Relaxed structures from a DFT study of Ca on Y's site next to Zr on Y's site in Y2O3 (Ia-3); on the Y site with 6 O at a mean 2.28 Å and the Y site with 6 O at a mean 2.28 Å

They can include metastable forms, forms that only their symmetry keeps from distorting, and reference structures, such as a clean host or a free molecule. Many lattices were held, and may come from another functional. Learned potentials proposed many of the starting structures, and made any amorphous part.

A supercell with the defect (1 Ca, 96 O, 62 Y and 1 Zr atoms, charge +1, net moment 1 μB), relaxed in HSE06:
160
Lattice="0 -10.6089 -10.6089 -10.6089 10.6089 0 10.6089 0 -10.6089" pbc="T T T"
Y 5.304 -5.306 -21.21
O 6.795 -6.693 -20.165
O 9.578 -9.107 -19.847
O 1.376 -1.046 -19.722
Y 7.613 -5.306 -18.566
Y -2.227 0.046 -18.629
Y 5.309 -2.647 -18.218
Y 0.008 2.663 -18.208
O 9.226 -6.355 -17.397
O 3.928 -4.267 -17.391
O 1.366 1.033 -17.396
O 6.355 -6.788 -17.273
O 1.035 -3.8 -17.285
O -1.15 -1.499 -17.293
O 3.816 -1.38 -16.959
O 6.796 -3.925 -16.948
O -1.505 1.379 -16.945
Y 7.948 -7.62 -15.905
Y 0.012 -5.313 -15.908
Y 5.312 -5.295 -15.919
Y 10.603 -5.303 -15.91
Y 2.656 -2.996 -15.913
Y -0.005 0.002 -15.897
Y 2.651 2.302 -15.909
Ca 5.235 -10.605 -15.838
Y -2.627 -2.362 -15.818
O 9.108 -3.93 -14.864
O 1.485 -1.382 -14.871
O 3.907 -6.73 -14.832
O -1.485 -3.929 -14.849
O -3.878 1.475 -14.767
O 4.264 -3.826 -14.536
O -4.197 -1.526 -14.518
O 6.348 -1.486 -14.534
O 1.028 1.485 -14.534
O -1.072 3.815 -14.528
O 1.395 -4.269 -14.416
O -1.369 -1.045 -14.402
O 3.919 1.048 -14.421
O 3.966 -9.396 -14.261
O 6.614 -6.43 -14.333
Zr 5.314 -7.963 -13.632
Y 0.023 -2.654 -13.587
Y 3.02 -5.312 -13.273
Y -3.021 0.006 -13.273
Y 2.303 0.005 -13.258
Y 7.611 0.002 -13.261
Y -2.304 -5.315 -13.238
Y -2.3 5.304 -13.247
Y 0.008 -7.959 -12.916
Y -5.297 -2.652 -12.916
Y 5.306 -2.648 -12.918
Y -0.008 2.653 -12.908
O 4.346 -6.873 -12.079
O 1.411 -6.356 -12.1
O -3.918 -4.252 -12.091
O 6.692 -4.253 -12.113
O 3.922 -1.052 -12.105
O -6.684 -1.048 -12.109
O -1.411 1.053 -12.095
O -4.349 1.58 -12.059
O 1.377 4.259 -12.097
O -1.037 -3.819 -11.983
O 1.045 -1.485 -11.989
O 6.353 1.492 -11.978
O 4.26 3.817 -11.986
O -1.044 6.791 -11.992
O 1.492 -9.231 -11.652
O 3.818 -3.958 -11.662
O 6.795 -1.38 -11.655
O 1.479 1.384 -11.656
O -1.481 -6.689 -11.647
O -3.818 -1.345 -11.643
O -1.49 3.929 -11.646
Y 2.662 -7.619 -10.623
Y 0.008 -5.304 -10.606
Y -2.651 -2.991 -10.603
Y -7.954 -2.308 -10.608
Y 2.647 -2.31 -10.616
Y -5.329 0.009 -10.616
Y -0.005 0.003 -10.604
Y 5.299 -0.006 -10.61
Y -2.655 2.312 -10.614
Y 7.955 2.315 -10.616
Y 2.655 2.998 -10.605
Y -5.275 5.285 -10.637
Y 0.004 5.303 -10.606
Y -2.652 7.612 -10.615
O 1.495 -3.93 -9.564
O -1.489 -1.376 -9.56
O -6.801 1.385 -9.561
O 3.827 1.379 -9.572
O -3.804 3.922 -9.56
O 1.484 6.69 -9.556
O -1.469 9.234 -9.585
O 4.255 -1.504 -9.254
O -4.274 6.764 -9.253
O 1.054 -6.813 -9.235
O -4.256 -3.813 -9.223
O -6.348 -1.48 -9.234
O -1.052 1.504 -9.231
O 1.049 3.819 -9.218
O -6.68 4.259 -9.165
O -1.376 -4.262 -9.122
O 1.38 -1.044 -9.128
O 6.688 1.021 -9.083
O -3.93 1.051 -9.149
O 3.924 4.262 -9.111
O -1.385 6.357 -9.122
Y 0.004 -2.648 -8.303
Y 5.289 2.646 -8.28
Y -5.305 2.658 -8.307
Y -0.005 7.949 -8.308
Y 2.292 -5.324 -7.966
Y -7.612 0.001 -7.953
Y -2.308 0.005 -7.96
Y -2.997 5.309 -7.961
Y 2.307 5.306 -7.956
Y 3.005 0.002 -7.943
Y -5.406 7.868 -7.659
Y 0 2.651 -7.606
O -3.936 9.532 -6.969
O -3.925 -1.039 -6.798
O 1.372 1.05 -6.788
O -1.374 4.272 -6.788
O -6.701 6.29 -6.793
O 1.041 -3.827 -6.688
O -1.043 -1.484 -6.685
O -6.352 1.498 -6.686
O 4.208 1.519 -6.689
O -4.255 3.835 -6.685
O 3.8 -1.434 -6.415
O -3.832 6.746 -6.369
O -1.493 1.387 -6.349
O -9.126 3.915 -6.348
O 1.51 3.934 -6.324
Y -2.648 -2.297 -5.303
Y -5.303 0.004 -5.303
Y 0.004 0.004 -5.305
Y 2.663 2.313 -5.306
Y -2.651 3.004 -5.301
Y -5.311 5.298 -5.287
Y -7.962 7.607 -5.308
O 1.512 -1.369 -4.258
O -3.816 1.385 -4.256
O -6.792 3.925 -4.258
O 1.061 1.487 -3.921
O -1.041 3.817 -3.918
O -6.349 6.796 -3.924
O -1.376 -1.045 -3.812
O -3.922 4.266 -3.808
O -9.234 6.349 -3.813
Y 0.003 -2.651 -3.001
Y -5.306 2.652 -2.994
Y 2.311 0.011 -2.638
Y -7.611 5.307 -2.646
O -1.376 1.05 -1.493
O -9.555 9.124 -1.385
O -6.793 6.684 -1.039
Y 0.016 -0.003 -0.019
